Task: estimate the hybrid DFT (HSE06) result for the Σ33 (225)[1-10] symmetric tilt grain boundary in rock-salt MgO (remark: not checked against measurements).
Answer: work of separation (W_sep) 2.15 J/m2

Task: estimate the DFT (r2SCAN) result for a freestanding 3.07-nm-thick (111)-oriented thin film of CoSi₂ (space group Fm3̄m, cubic) (30 atomic layers, both faces Si-terminated and cut 0.77 Å above the next Co layer, with 8.2 F atoms/nm² adsorbed in an ordered layer on the top face, 300 K, current along [10-1], by projection on atomic spheres).
Answer: fraction of the ballistic conductance carried by layer 6 from the top (Si) 0.9 %, fraction of the ballistic conductance carried by layer 7 from the top (Si) 0.8 %, fraction of the ballistic conductance carried by layer 8 from the top (Co) 6.7 %, fraction of the ballistic conductance carried by layer 9 from the top (Si) 1.0 %, fraction of the ballistic conductance carried by layer 10 from the top (Si) 0.9 % and fraction of the ballistic conductance carried by layer 11 from the top (Co) 7.5 %

Task: estimate the PBEsol ΔSCF on r2SCAN geometries result for the point defect Zr_Si in β-Si₃N₄ (charge 0, atom: N with 2 Si at 1.68 to 1.69 Å and 1 Zr at 2.00 Å, 2.0 Å from the defect) (remark: such values missed their lab check).
Answer: N 1s core-level shift relative to the same site in the perfect crystal -0.78 eV and N 1s core-level binding energy shift relative to the average over N sites in the perfect crystal -1.07 eV

Task: estimate the LAK on r2SCAN geometries result for an H that isn't a hydroxyl's at interstitial H (charge 0; with a neutral H atom or a hole on O) in amorphous oxide with a metal composition of In:Ga:Zn = 2:1:2 (remark: a learned potential made the glass; such forms are almost never the stable ones; most sites ionize in HSE06).
Answer: isotropic part of the hydrogen-1 hyperfine tensor averaged over 6 sites 772 MHz, lowest of 6 site values of the isotropic ¹H hyperfine parameter 520 MHz, highest isotropic hyperfine constant a_iso of ¹H across 6 sites 976 MHz and 1σ scatter of the ¹H Fermi contact coupling over 6 sites 162 MHz

Q: What does hybrid DFT (HSE06) give for the point defect Sb_C in 4H-SiC (on the 2b site with 4 Si neighbours at a mean 1.88 Å) (remark: a less sure level; may be too deep; the host's gap may be too narrow; this method missed its lab check)?
A: The (+/0) donor level above the valence band is 2.95 eV and the (+/0) donor level below the conduction band is 0.19 eV.

Q: What does transition-state theory on rev-vdW-DF2//r2SCAN+rVV10 give for MoCl5 adsorbed on a full inhibitor layer of HCOOH (bound by HCOOH → CHO2* + ½ H2; 5.6 per nm²) on pristine TiN(100) (1.78 nm² cell, gas at 10 Pa) (remark: not checked against measurements; each molecule is taken to wait as the bound ion; the adsorbed precursor is ionized, so this holds only at about one per cell; with estimated vibrations)?
A: The log10 θ_eq of the intact molecule at 400 °C, neglecting reactions is -5.5.

Q: What does r2SCAN+rVV10 give for Al_4 on graphene (lowest flat-lying form)?
A: The min. d(Al–Al), intracluster is 2.54 Å, the minimum distance to surface C atoms is 3.71 Å, the Bader charge transfer from the cluster to the support (positive when the cluster loses electrons) is 0.08 e, the cluster-projected net spin moment, Hirshfeld scheme is 2.0 μ_B and the cluster adhesion energy referenced to the unrelaxed gas-phase cluster in its supported shape (positive means bound) is 0.47 eV.

Q: What does TASK give for an O vacancy near the interface of a Hf₀.₅Zr₀.₅O₂ and SiO₂ bilayer on Si(001), Hf₀.₅Zr₀.₅O₂ outermost (2.2 Å into the amorphous SiO2 from interface 1, the upper (001) face of Si against SiO2, at a site bonded to 2 Si) (remark: one site in one model; shallow levels aren't counted)?
A: The single stable charge state over the full range of E_F in the Si gap is 0.00 e.

Task: estimate the r2SCAN+rVV10 result for one H2O molecule in Ta₂O₅ (amorphous) (at one cell's lowest site, centred 2.08 Å from the nearest atom of the undisturbed glass, closest contact H to O 1.52 Å) (remark: not checked against measurements; a learned potential made the glass; for the intact gas, which may also react with the glass).
Answer: incorporation energy relative to the isolated gas species (negative if bound) -1.32 eV and vibrational zero-point contribution to the solution energy E_sol 0.10 eV

Q: What does DFT-PBEsol give for NbS (space group P6̄m2, hexagonal) (remark: not checked against measurements)?
A: The total Fermi surface area, summed over both spins is 38.5 Å⁻², the average Fermi velocity is 6.31 ×10⁵ m/s and the Fermi-level DOS per atom is 0.627 states/(eV atom).

Q: What does DFT-PBEsol give for the band of the P-H stretch of PH2 bonded to Si (2 modes per cell) at the reacting site after the step PH3(g) → PH2* + H* (at the two atoms of one dimer (bare Si and bare Ge)) on clean Si(001)-(2×1) surface (2.4 nm² cell) (remark: not checked against measurements; the product may have lower forms; rough, from few k-points)?
A: The in-plane IR intensity per cell (x + y) is 16 km/mol.

Task: estimate the DFT (r2SCAN) result for an O atom (bonded to 2 In and 1 Ga; 2.26 Å from the defect) at an O vacancy (charge +2; the missing O was bonded to 1 In and 2 Ga; nearest metals Ga at 2.3 Å, In at 2.5 Å, Ga at 2.6 Å, In at 3.1 Å and In at 3.6 Å) in amorphous oxide with a metal composition of In:Ga:Zn = 2:1:1 (remark: not checked against measurements; a learned potential made the glass; without the cell's charged background, about 0.2 eV higher per unit of positive charge; with the core hole its sign may differ).
Answer: initial-state chemical shift of the O 1s binding energy from its mean in the defect-free film -0.07 eV and initial-state oxygen 1s core-electron binding energy minus that of the same atom without the defect 0.04 eV

Task: estimate the DFT-PBEsol result for diffusion of the pair of substitutional S and a vacancy on Rh sites along the Σ3 (111)[1-10] symmetric tilt grain boundary in CsCl-type RhAl (remark: not checked against measurements).
Answer: defect segregation energy, E_seg, from the RhAl bulk to the boundary (negative for attraction) -2.06 eV

Task: estimate the transition-state theory on r2SCAN+rVV10 result for the reaction MoO2Cl2 → MoO2Cl* + Cl* at a full inhibitor layer of hexafluoroacetylacetone (enol) (bound by Hhfac → C5HO2F6* + ½ H2; 2.6 per nm²) on bare (110) face of molybdenum (1.54 nm² cell, gas at 10 Pa) (remark: not checked against measurements; from a constrained structure, not a true saddle; other bonds change too; the top may be a constrained point on the way into the layer; with estimated vibrations).
Answer: log10 of net reaction events per site per second at 250 °C, disregarding competing reactions -14.5, log10 of net reaction events per site per second at 400 °C, disregarding competing reactions -11.5 and log10 of net reaction events per site per second at 550 °C, disregarding competing reactions -9.5

Task: estimate the r2SCAN+rVV10 result for polar Pca2₁ ZrO₂ containing In on 12.5% of cation sites together with compensating O-site vacancies on 3.12% of O sites (stress-free, one quasi-random Zr28In4O62 cell, uniform polarization reversal through the tetragonal structure) (remark: this method missed its lab check; real films switch at far lower fields).
Answer: intrinsic E_c from the steepest slope of the path (forward) 9.4 MV/cm and intrinsic coercive field from the maximum slope of the switching path, backward 6.0 MV/cm

Q: What does hybrid DFT (HSE06) give for a C vacancy with 3 N in place of 3 Si beside it near the interface of SiO2 on the polar faces of 4H-SiC (3.8 Å into the 4H-SiC from interface 1, the Si face, (0001), of 4H-SiC against SiO2) (remark: one site in one model; a broken-symmetry spin state)?
A: The total spin magnetisation in charge state +1 is 2 μ_B and the largest atomic Hirshfeld spin population, on C, charge state +1 is 1.04 μ_B.